Simulation summary

| crystal | symmetry | system | theory | remark | IP [eV] |
|---|---|---|---|---|---|
| RbK2I3 | Immm | (010) surface, 10.7 Å film | DFT (LDA) | - | 5.86 |
| CdBaOS(11-20) surface | P63mc | 4.2 Å thick | DFT-PBEsol | - | 4.59 |
| SnTeS4 | Pmn21 | sheet, 3 layers | r2SCAN+D3(BJ) | - | 6.05 |
| Na2RbSbO4(100) surface | I-42m | 14.9 Å thick | HSE12s | - | 7.62 |
| TaTiScO6(100) surface | P42nm | 7.1 Å thick | LDA+U | - | 7.84 |
| GaB2P2Sb(11-20) surface | P3m1 | 9.0 Å thick | DFT-PBEsol | - | 4.86 |
| Sn2TiS6 | - | ultrathin sheet | DFT (LDA) | - | 6.87 |
| NH4At | P-43m | (110) surface, 12.3 Å film | HISS | - | 5.71 |
| Cd2HgTe3 | Cc | (010) surface, 20.7 Å film | mBEEF | - | 5.53 |
| BiTe2 | C2/m | sheet, 2 layers | r2SCAN+D3(BJ) | doubtful | 4.70 |
| PbKF2Br(100) surface | Cmcm | 5.9 Å thick | DFT-r2SCAN | - | 6.74 |
| ordered Cd0.4Hg0.6S0.6Se0.4(010) surface | Imm2 | 4.2 Å thick | DFT-HSE06 | - | 6.04 |
| WMo2Se3Te3 | - | neutral Te-on-Se antisite (next to 3 Mo) in a sheet, 27-atom cell | sX-LDA | doubtful | 5.18 |
| PtLaI | P-3m1 | ultrathin sheet, 2 ML | r2SCAN+rVV10 | - | 5.30 |
| TiSiC2 | P-4m2 | (100) surface, 11.1 Å film | HSE12s | - | 4.77 |
| La2ZnTiO6 | P21/c | (010) surface, 11.2 Å film | DFT-HSE06 | - | 6.69 |